{"compound": "CuAl2", "space_group": "I4/mcm", "system": "V_Cu–Br complex, Br surrounded by 6 Al and 2 Cu, one Al atom transferred from the Al to the Cu sublattice", "method": "r²SCAN", "lowest of the three local vibrational mode energies of Br (host atoms fixed) [meV]": 14, "energy quantum of the second-highest of the three localised bromine vibrations with the host held fixed [meV]": 16, "highest of the three localised-mode energies of bromine (frozen host) [meV]": 18}
{"compound": "Mo", "space_group": "Im-3m", "system": "Br bound to a monovacancy, nearest neighbors of Br: 14 Mo", "method": "r²SCAN", "lowest of the three local vibrational mode energies of Br (host atoms fixed) [meV]": 11, "energy quantum of the second-highest of the three localised bromine vibrations with the host held fixed [meV]": 11, "highest of the three localised-mode energies of bromine (frozen host) [meV]": 11}